## greenockite (CdS)
r2SCAN+rVV10 results
shear modulus G: 16 GPa
Young's modulus of elasticity: 44 GPa
measured: shear modulus 15 GPa (hexagonal, polycrystal, 293 K), Young's modulus 41 GPa (polycrystal, 298 K)

## TiMnGa2 (P4/mmm)
r2SCAN results
shear modulus G: 63 GPa
Young's modulus of elasticity: 158 GPa

## Sc5GeS4 (I4/m)
r2SCAN results
shear modulus G: 63 GPa
Young's modulus of elasticity: 156 GPa

## MoB (I41/amd)
r2SCAN results
shear modulus G: 218 GPa
Young's modulus of elasticity: 534 GPa
measured: Young's modulus 345 GPa (α, 298 K)

## Cu3AsSe2S2 (Pmn21)
r2SCAN results
shear modulus G: 33 GPa
Young's modulus of elasticity: 86 GPa

## AlCl3 (C2/m)
r2SCAN+rVV10 results
shear modulus G: 5 GPa
Young's modulus of elasticity: 13 GPa

## CuCr2S4 (Fd-3m)
r2SCAN results
shear modulus G: 42 GPa
Young's modulus of elasticity: 111 GPa

## Ag2CuTaTe4 (P-42m)
r2SCAN results
shear modulus G: 13 GPa
Young's modulus of elasticity: 33 GPa

## Cu8Si (I4/mmm)
r2SCAN results
shear modulus G: 53 GPa
Young's modulus of elasticity: 144 GPa

## Cr5S8 (C2/m)
r2SCAN results
shear modulus G: 45 GPa
Young's modulus of elasticity: 112 GPa

## Li2Ta4O11 (R-3c)
r2SCAN+rVV10 results
shear modulus G: 59 GPa
Young's modulus of elasticity: 158 GPa

## CaAl2O4 (P21/c)
r2SCAN results
shear modulus G: 49 GPa
Young's modulus of elasticity: 124 GPa

## Ag2CuMnO4 (C2/m)
r2SCAN+U results
shear modulus G: 35 GPa
Young's modulus of elasticity: 98 GPa

## K2S3 (Cmc21)
r2SCAN+rVV10 results
shear modulus G: 12 GPa
Young's modulus of elasticity: 31 GPa

## RaCu(AsO4)F (P212121)
r2SCAN+U results
shear modulus G: 34 GPa
Young's modulus of elasticity: 89 GPa

## Ba2Pd2Sn (Immm)
r2SCAN+rVV10 results
shear modulus G: 21 GPa
Young's modulus of elasticity: 56 GPa